Q: What does r2SCAN+SOC give for holes in Sr2AuSb (space group Fm-3m) (remark: The undoped crystal's own electrons and holes change the coefficient by 10 μV/K or more up to 10¹⁸ per cm³ at 600 K and up to 10¹⁹ at 900 K, and the second set's often at heavier doping and lower temperature too. Those values hang on the gap, and on giving electrons and holes the same relaxation time. r2SCAN usually makes a gap too narrow. HSE06 gives these bands a gap of 0.70 eV)?
A: The maximum S²σ/τ at 300 K for abs(S) ≥ 100 μV/K is 16 ×10¹⁰ W/(m K² s) and the maximum S²σ/τ at 600 K for abs(S) ≥ 100 μV/K is 72 ×10¹⁰ W/(m K² s).

Q: What does HSE06+SOC give for holes in the valence band of CaAg₆F₈ (space group R3̄, rhombohedral) (remark: The holes are so heavy that they may hop rather than move in bands, which the calculation assumes)?
A: The maximum power factor divided by relaxation time at 300 K is 4.6 ×10¹⁰ W/(m K² s), the maximum power factor divided by relaxation time at 600 K is 4.1 ×10¹⁰ W/(m K² s) and the maximum power factor divided by relaxation time at 900 K is 3.6 ×10¹⁰ W/(m K² s).

Task: estimate the r2SCAN+SOC result for conduction electrons in calcium closo-dodecaborate (space group C2/c, monoclinic).
Answer: maximum power factor divided by relaxation time at 300 K 3.4 ×10¹⁰ W/(m K² s), maximum power factor divided by relaxation time at 600 K 8.4 ×10¹⁰ W/(m K² s) and maximum power factor divided by relaxation time at 900 K 13 ×10¹⁰ W/(m K² s)

Task: estimate the r2SCAN+SOC result for holes in Ba2GeTe2S2 (space group P21/m) (remark: The undoped crystal's own electrons and holes change the coefficient by 10 μV/K or more up to 10¹⁸ per cm³ at 900 K, and the second set's often at heavier doping and lower temperature too. Those values hang on the gap, and on giving electrons and holes the same relaxation time. r2SCAN usually makes a gap too narrow. HSE06 gives these bands a gap of 1.49 eV).
Answer: maximum power factor divided by relaxation time at 300 K 3.4 ×10¹⁰ W/(m K² s), maximum power factor divided by relaxation time at 600 K 8.9 ×10¹⁰ W/(m K² s) and maximum power factor divided by relaxation time at 900 K 14 ×10¹⁰ W/(m K² s)